## interface formed by the (0001) surface of hcp rhenium and the (111) surface of fcc copper, listed from the bottom up, matched at 13:16 surface cells, strained by up to 0.8%, each crystal's close-packed rows turned from the last one's by 14°
DFT-r2SCAN results
remark: an idealized interface
net Bader charge per unit area of the lower Re: 0.5 e/nm²
net Bader charge of the upper Cu normalised to interface area: -0.5 e/nm²